Calculated properties

We ran ωB97M-V/SMD//B3LYP-D4 on the aqueous cleavage of the Si-N bond of Si(OH)3-N(SiH3)2 (a cluster model of silicon nitride) by water (helped by ethylenediamine) (3 further explicit waters, etchant at 1 mol/L, associative path) (remark: this method missed its lab check) and found that its Gibbs free energy of association of the separated reactants into the reactant complex at 25 °C is 3.9 kJ mol⁻¹, its ΔG at 25 °C from the separated reactants to the first transition state (Si–O bond formation with hydrogen transfer) is 56.3 kJ mol⁻¹, its Gibbs free energy of the first intermediate (adduct) relative to the separated reactants at 25 °C is 33.1 kJ mol⁻¹, its relative Gibbs energy of TS2 (hydrogen transfer, 25 °C, separated reactants as zero) is 63.5 kJ mol⁻¹, its Gibbs free energy change from the separated reactants to the second intermediate, an adduct, at 25 °C is 52.5 kJ mol⁻¹ and its product-complex free energy at 25 °C, referenced to the free reactants is -20.9 kJ mol⁻¹.

When the aqueous cleavage of the Si-N bond of Si(OSiH3)3-NHSiH3 (a cluster model of silicon oxynitride) by F⁻ (3 further explicit waters, etchant at 1 mol/L, associative path) is calculated with PBE0-D3(BJ)/SMD//B3LYP-D4 (remark: this method missed its lab check), the Gibbs free energy of association of the separated reactants into the reactant complex at 25 °C is 28.2 kJ mol⁻¹, the ΔG at 25 °C from the separated reactants to the first transition state (Si–O bond formation with hydrogen transfer) is 79.4 kJ mol⁻¹, the Gibbs free energy of the first intermediate (adduct) relative to the separated reactants at 25 °C is 63.1 kJ mol⁻¹, the ΔG(separated reactants → TS2) at 25 °C with 2 H transfers in TS2 is 76.8 kJ mol⁻¹, the Gibbs free energy change from the separated reactants to the second intermediate, an adduct, at 25 °C is 36.1 kJ mol⁻¹ and the G<sub>rel</sub> of the 3rd TS (Si-F bond-forming step, T = 25 °C, zero at separated reactants) is 75.9 kJ mol⁻¹.

When the Ge(OH)<sub>3</sub>-H + CH3CO3H reaction (Ge–H oxidation, aqueous) (stepwise oxidation mechanism, 3 additional explicit waters, etchant concentration 1 mol/L) is calculated with LC-ωPBE-D3(BJ)/SMD//B3LYP-D4 (remark: this method missed its lab check), the Gibbs free energy of association of the separated reactants into the reactant complex at 25 °C is 23.2 kJ mol⁻¹, the free energy of TS1 with respect to the isolated reactants at 25 °C (Ge–O formation with 2 H transfers) is 68.1 kJ mol⁻¹, the ΔG(INT) vs. separated reactants (adduct, 25 °C) is 52.2 kJ mol⁻¹, the Gibbs energy at 25 °C of the 2nd TS (forming bond H–O, breaking bonds Ge–H and O–O) minus that of the separated reactants is 155.6 kJ mol⁻¹ and the product-complex free energy at 25 °C, referenced to the free reactants is -365.4 kJ mol⁻¹.

When the aqueous cleavage of the W-O bond of WO2(OH)-OWO2OH (a cluster model of WO3) by F⁻ (3 further explicit waters, etchant at 1 mol/L, a path on which the metal first binds the new group) is calculated with ωB97M-V/SMD//B3LYP-D4 (remark: this method missed its lab check; includes the metal's uptake of water; the metal may hold too few waters; forms with a further bridge, which can be much lower, were left out), the Gibbs free energy of association of the separated reactants into the reactant complex at 25 °C is -22.7 kJ mol⁻¹, the ΔG at 25 °C from the separated reactants to the first transition state (W–F bond formation with hydrogen transfer) is -7.4 kJ mol⁻¹, the Gibbs energy change at 25 °C from the separated reactants to the first intermediate (bond uncleaved, metal bearing a new group other than water) is -62.3 kJ mol⁻¹, the relative Gibbs energy of TS2 (hydrogen transfer, 25 °C, separated reactants as zero) is -36.9 kJ mol⁻¹, the G<sub>rel</sub> of intermediate 2 after coordination of a new non-water ligand to the metal and before bond cleavage (25 °C, reference: separated reactants) is -43.1 kJ mol⁻¹ and the free energy at 25 °C of the third activated complex (cleavage of the W-O bond) with the separated reactants taken as zero is -23.4 kJ mol⁻¹.

We ran LC-ωPBE-D3(BJ)/SMD//B3LYP-D4 on Si–N bond cleavage by aqueous OH⁻ in the silicon nitride cluster model Si(NHSiH<sub>3</sub>)(NH<sub>2</sub>)<sub>2</sub>-NH<sub>2</sub> (with 3 extra explicit water molecules and 1 M etchant, via an associative route) (remark: this method missed its lab check) and found that its Gibbs free energy of association of the separated reactants into the reactant complex at 25 °C is 29.4 kJ mol⁻¹, its Gibbs energy of activation Δ‡G for TS1 measured from the isolated reactants (formation of the Si-O bond, 25 °C) is 66.5 kJ mol⁻¹, its Gibbs free energy of the first intermediate (adduct) relative to the separated reactants at 25 °C is 39.1 kJ mol⁻¹, its relative Gibbs energy of TS2 (hydrogen transfer, 25 °C, separated reactants as zero) is 39.7 kJ mol⁻¹, its Gibbs free energy change from the separated reactants to the second intermediate, an adduct, at 25 °C is 22.6 kJ mol⁻¹ and its product-complex free energy at 25 °C, referenced to the free reactants is -28.4 kJ mol⁻¹.

We ran ωB97M-V/C-PCM//B3LYP-D4 on the aqueous oxidation of the Si-Si bond of SiF-Si across the dimer of a nine-atom cage cut from Si(100) and capped with H (a cluster model of silicon) by peracetic acid (stepwise oxidation mechanism, 3 additional explicit waters, etchant concentration 1 mol/L) (remark: this method missed its lab check) and found that its Gibbs free energy of association of the separated reactants into the reactant complex at 25 °C is 31.0 kJ mol⁻¹, its ΔG at 25 °C from the separated reactants to the first transition state (Si–O bond formation with hydrogen transfer) is 77.3 kJ mol⁻¹, its ΔG(INT) vs. separated reactants (adduct, 25 °C) is 77.9 kJ mol⁻¹, its Gibbs free energy change from the free reactants to the second transition state (Si–O bond forms as the Si–Si and O–O bonds break, with 2 hydrogen transfers) at 25 °C is 85.4 kJ mol⁻¹ and its product-complex free energy at 25 °C, referenced to the free reactants is -484.2 kJ mol⁻¹.

We ran LC-ωPBE-D3(BJ)/SMD//B3LYP-D4 on low-k OSG Si-C scission by OH⁻(aq) with N(CH<sub>3</sub>)<sub>4</sub>⁺(aq) (cluster model SiF<sub>3</sub>-CH<sub>3</sub>) (microsolvated by 3 additional H2O, c(preassociated etchant) = 1 mol/L, associative path) (remark: this method missed its lab check) and found that its Gibbs free energy of association of the separated reactants into the reactant complex at 25 °C is 35.8 kJ mol⁻¹, its ΔG at 25 °C from the separated reactants to the first transition state (Si–O bond formation with hydrogen transfer) is 43.1 kJ mol⁻¹, its ΔG(INT) vs. separated reactants (adduct, 25 °C) is -51.3 kJ mol⁻¹, its Gibbs energy of the second transition state relative to the separated reactants (Si-O forms, Si-C breaks and H transfer, 25 °C) is 95.2 kJ/mol and its product-complex free energy at 25 °C, referenced to the free reactants is -147.8 kJ mol⁻¹.

We ran ωB97M-V/C-PCM//B3LYP-D4 on the aqueous cleavage of the Si-O bond of Si(OH)3-OH by water (helped by H3PO4) (with 3 extra explicit water molecules and 1 M etchant, via an associative route) (remark: this method missed its lab check) and found that its Gibbs free energy of association of the separated reactants into the reactant complex at 25 °C is 31.1 kJ mol⁻¹, its Gibbs free energy of the first intermediate (adduct) relative to the separated reactants at 25 °C is 94.2 kJ mol⁻¹, its Gibbs free energy change from the separated reactants to the second intermediate, an adduct, at 25 °C is 69.7 kJ mol⁻¹ and its product-complex free energy at 25 °C, referenced to the free reactants is 20.1 kJ mol⁻¹.

When the oxidative attack of H<sub>2</sub>O<sub>2</sub> on the Si–Si bond of SiH(OH)<sub>2</sub>–SiH<sub>3</sub> (a cluster representing silicon) in water (stepwise oxidation mechanism, 3 additional explicit waters, etchant concentration 1 mol/L) is calculated with ωB97M-V/C-PCM//B3LYP-D4 (remark: this method missed its lab check), the Gibbs free energy of association of the separated reactants into the reactant complex at 25 °C is 20.3 kJ mol⁻¹, the free energy of TS1 with respect to the isolated reactants at 25 °C (Si–O formation with 3 H transfers) is 82.8 kJ mol⁻¹, the ΔG(INT) vs. separated reactants (adduct, 25 °C) is 41.5 kJ mol⁻¹, the Gibbs free energy change from the free reactants to the second transition state (Si–O bond forms as the Si–Si and O–O bonds break, with 2 hydrogen transfers) at 25 °C is 93.9 kJ mol⁻¹ and the product-complex free energy at 25 °C, referenced to the free reactants is -541.7 kJ mol⁻¹.

When the aqueous reaction Hf(OH)<sub>3</sub>-OSi(OH)<sub>3</sub> + HCl (Hf–O cleavage, Hf silicate cluster model) (explicit solvation by 3 extra waters, 1 molar etchant in preassociated form, bond from metal to entering group formed first) is calculated with ωB97M-V/SMD//B3LYP-D4 (remark: this method missed its lab check; includes the metal's uptake of water; the metal may hold too few waters; forms with a further bridge, which can be much lower, were left out), the Gibbs free energy of association of the separated reactants into the reactant complex at 25 °C is -91.3 kJ mol⁻¹, the Gibbs energy of activation Δ‡G for TS1 measured from the isolated reactants (formation of the Hf-Cl bond, 25 °C) is -43.9 kJ mol⁻¹, the Gibbs energy change at 25 °C from the separated reactants to the first intermediate (bond uncleaved, metal bearing a new group other than water) is -81.4 kJ mol⁻¹, the ΔG(separated reactants → TS2) at 25 °C with 2 H transfers in TS2 is -34.7 kJ mol⁻¹, the G<sub>rel</sub> of intermediate 2 after coordination of a new non-water ligand to the metal and before bond cleavage (25 °C, reference: separated reactants) is -43.7 kJ mol⁻¹ and the product-complex free energy at 25 °C, referenced to the free reactants is -59.0 kJ mol⁻¹.

When the breaking of the boron–oxygen bond of B(OH)F–OSi(OH)<sub>3</sub>, a molecular model of borosilicate glass, by solvent water with the aid of H<sub>3</sub>PO<sub>4</sub> (with 3 extra explicit water molecules and 1 M etchant, via an associative route) is calculated with LC-ωPBE-D3(BJ)/SMD//B3LYP-D4 (remark: this method missed its lab check), the Gibbs free energy of association of the separated reactants into the reactant complex at 25 °C is 10.5 kJ mol⁻¹, the Gibbs energy of activation Δ‡G for TS1 measured from the isolated reactants (formation of the B-O bond, 25 °C) is 29.7 kJ mol⁻¹, the Gibbs free energy of the first intermediate (adduct) relative to the separated reactants at 25 °C is -6.0 kJ mol⁻¹, the Gibbs free energy change from the separated reactants to the second intermediate, an adduct, at 25 °C is 10.3 kJ mol⁻¹, the Gibbs free energy change from the isolated reactants to the third transition state (coupled B-O cleavage and H transfer) at 25 °C is 49.1 kJ mol⁻¹ and the product-complex free energy at 25 °C, referenced to the free reactants is 21.0 kJ mol⁻¹.

When the aqueous oxidation of the Si-Si bond of SiF-Si under the dimer of a nine-atom cage cut from Si(100) and capped with H (a cluster model of silicon) by HO2⁻ (3 further explicit waters, etchant at 1 mol/L, multistep oxidation) is calculated with ωB97M-V/SMD//B3LYP-D4 (remark: this method missed its lab check), the Gibbs free energy of association of the separated reactants into the reactant complex at 25 °C is 20.1 kJ mol⁻¹, the Gibbs energy of activation Δ‡G for TS1 measured from the isolated reactants (formation of the Si-O bond, 25 °C) is 21.0 kJ mol⁻¹, the ΔG(INT) vs. separated reactants (adduct, 25 °C) is -20.8 kJ mol⁻¹, the ΔG(TS2) vs. separated reactants (Si–O forming, Si–Si and O–O breaking, 25 °C) is -5.8 kJ mol⁻¹ and the product-complex free energy at 25 °C, referenced to the free reactants is -529.7 kJ mol⁻¹.